According to r2SCAN with HSE06 band edges, interstitial W in ceria (CeO2) (space group Fm-3m) (remark: a lower state may be missing; spin-orbit coupling matters here, and is left out; less sure for a partly filled d or f shell; r2SCAN misplaces the host's 4f levels; an unsure finite-size correction; the host's gap may be too narrow) has a (+4/+6) level relative to the valence band maximum of 1.44 eV and a (+4/+6) level's depth below the conduction band minimum of 2.19 eV.

According to HSE06 on r2SCAN+rVV10 geometries, Ti-doped polar orthorhombic Hf<sub>0.5</sub>Zr<sub>0.5</sub>O<sub>2</sub> (Pca2₁) with Ti on 6.25% of cation sites (biaxially strained (+1%) (001) film, single Hf<sub>15</sub>Zr<sub>15</sub>Ti<sub>2</sub>O<sub>64</sub> SQS, coherent polarization reversal, O-crossing path through Pbcm (cation planes traversed)) (remark: not checked against measurements) has a barrier height for polarization switching of 180.7 meV per formula unit.

At the HISS level, Ag on Si's site next to interstitial H in diamond cubic Si (space group Fd-3m) (net spin 1 μB at charge -1 and 0 μB at charge -2) (remark: this level is far from its measurements; such values missed their lab check) shows an optical ionization energy (vertical) for electron detrapping from charge -2 of 0.17 eV and an E<sub>em</sub> for hole capture at q = -2 (vertical, if radiative) of 1.25 eV.

According to hybrid DFT (HSE06), the Si vacancy paired with a P atom occupying a Si lattice site (V<sub>Si</sub>–P<sub>Si</sub>) in zinc-blende Si<sub>0.5</sub>Ge<sub>0.5</sub> (an ordered alloy, charge 0, spin 1/2, about C1 symmetry, nucleus: Ge with 1 P at 2.44 Å and 2 Si at 2.48 to 2.49 Å, 3.48 Å from the atom with the most spin) (remark: the ground state is unsure; rough, as it's sensitive to the k-mesh; the isotropic part lacks core polarization) has a ⁷³Ge Fermi contact hyperfine interaction of -52.5 MHz and a ⁷³Ge dipolar hyperfine constant T (A∥ = a<sub>iso</sub> + 2T) of -1.00 MHz.